crystal & case & functional & remark & result \\
\hline
H as an interstitial at the interface of TiSi(111) on Si(001) & 1.12×10¹⁴ per cm² & DFT (r2SCAN) & an idealized interface; this method failed its lab check & energy change on moving the impurity from bulk silicon to the interface -1.99 eV; E(solute at interface) − E(solute in bulk TiSi) -0.52 eV; ΔE for impurity transfer (bulk Si → bulk TiSi) -1.47 eV; Schottky barrier height change for electrons relative to the clean interface -0.06 eV \\
β-AlGaO3/β-Ga2O3 on β-Al0.5Ga1.5O3(−201) & - & a dielectric-dependent hybrid + SOC & this method failed a lab check: barrier for holes & valence band offset E_v(β-AlGaO3) − E_v(β-Ga2O3) -0.196 eV \\
AgOs gate electrode on a-HfSiO4 & - & r2SCAN with HSE06 band edges & a learned potential made the glass; doubtful & Schottky barrier to the valence band 4.612 eV \\
a-Ta0.6Sc0.4O2.1 on GaN & - & dielectric-dependent PBE0 & a learned potential made the glass & calculated insulator band gap 5.886 eV \\
P6_3/mmc Ti2InN(0001) on a Fd-3m ZrMo2(111) substrate & - & r2SCAN+rVV10 & - & work of separation per unit area 5.69 J/m^2; shortest film–substrate distance 2.77 Å; contact potential difference Φ(Ti2InN) − Φ(ZrMo2) 0.16 eV \\
P-421c Pd4S(001) on Fm-3m ScS(100) & - & r2SCAN+rVV10 & - & work of separation per unit area 2.81 J/m^2; shortest film–substrate distance 2.37 Å; contact potential difference Φ(Pd4S) − Φ(ScS) 2.03 eV \\
I4/m Ti5Te4(110)/R-3c Ga2O3(01-12) stack & - & r2SCAN+rVV10 with HSE06 band edges & this method failed a lab check: a barrier's change between two metals on one substrate & Schottky barrier to the conduction band 0.28 eV; Schottky barrier to the valence band 4.35 eV \\
Pm-3m Ca3PN(110) on top of Fd-3m Si(110) & - & r2SCAN+rVV10 with HSE06 band edges & - & valence band offset E_v(Ca3PN) − E_v(Si) 0.08 eV; conduction band offset E_c(Ca3PN) − E_c(Si) 0.58 eV \\